{"compound": "SrZrN2", "space_group": "I41/amd, #141", "method": "HSE06 hybrid DFT", "theoretical lowest direct bandgap [eV]": 0.76}